Simulation summary

Within GGA-PBE, a thin (110)-oriented layer of GaN (≈10 Å thick, Ga → Sc substitution at the outermost Ga sites) is found to have an E_vac − E_CBM of 1.3 eV. Within GLLB-SC, Bi4Se3SI4 in Pm (remark: doubtful) is found to have an orientationally averaged effective hole mass (harmonic average) of 2.763 m0.